## CaCu in Cmcm
r²SCAN results
crystal density: 3.651 g/cc
mean nearest-neighbour (NN) spacing: 2.716 Å
a-axis length: 4.141 Å
cell length b: 10.74 Å
length of lattice vector c: 4.241 Å
⟨d⟩ from the Cu site to its 9 NNs: 2.943 Å
lab value: CaCu (α, Pnma): density 3.52 g/cm³ (X-ray diffraction)

## MoNi3Zn2 in P4/mmm
r²SCAN results
crystal density: 9.285 g/cc
mean nearest-neighbour (NN) spacing: 2.515 Å
a-axis length: 2.652 Å
length of lattice vector c: 10.24 Å
⟨d⟩ from the Ni site to its 12 NNs: 2.575 Å